Computed values

crystal & symmetry & case & theory & result \\
\hline
trigonal Ag$_{2}$RhBr$_{6}$ & #162 & - & rVV10 & electronic DOS in a window of about ±0.2 eV centered on the Fermi energy 0.928 states/eV per atom; C$_{11}$ 47.39 GPa; C$_{12}$ 28.77 GPa; C$_{13}$ 14.79 GPa; C$_{33}$ 29.90 GPa; C$_{44}$ -0.12 GPa \\
VPt$_{3}$S$_{4}$Se$_{4}$ & - & Fe$_\text{Pt}$ defect (next to 3 S and 3 Se) in a sheet, 1/9 substitution & r2SCAN+rVV10 & substitution energy 0.5 eV \\